Simulation summary

optB88-vdW//rev-vdW-DF2 predicts that the reaction SiH(CH3)3* → SiH(CH3)2* + CH3* on Mo(110) precovered with 5.3 Br per nm² (1.12 nm² cell) (remark: the same calculation in rev-vdW-DF2 missed its lab check on clean surfaces' barriers; the layer rearranges into a higher form than its reference, and a lower one may exist; any barrier to entering the layer is left out; only an estimate, as no saddle converged) has a transition-state level on the energy profile, with the gas-phase reactant as zero of 0.30 eV.
r2SCAN+rVV10//rev-vdW-DF2 predicts that the decomposition of surface-bound CH₃CH₂OH to surface-bound CH₃CH₂O and H on Ru(0001) with 9.8 coadsorbed CO per nm² (surface cell area 1.02 nm²) (remark: the same calculation in rev-vdW-DF2 missed its lab check on clean surfaces' barriers; the barrier may be too high, as the path starts above the reactants' lowest state; any barrier to entering the layer is left out) has a transition-state level on the energy profile, with the gas-phase reactant as zero of -0.13 eV.
r2SCAN+rVV10//rev-vdW-DF2 gives the reaction (CH3)3CNH2* → CH3C(CH2)(CH3)NH2* + H* on Ir(111) precovered with 6.8 Cl per nm² (1.03 nm² cell) (remark: the same calculation in rev-vdW-DF2 missed its lab check on clean surfaces' barriers; any barrier to entering the layer is left out) a transition-state level on the energy profile, with the gas-phase reactant as zero of -1.02 eV.
RPBE//rev-vdW-DF2 predicts that the reaction RhCp(CO)2* → Rh(CO)2* + (Cp)* on Rh(211) precovered with 7.9 O per nm² (surface cell area 1.78 nm²) (remark: the layer rearranges into a higher form than its reference, and a lower one may exist) has a transition-state level on the energy profile, with the gas-phase reactant as zero of 1.14 eV.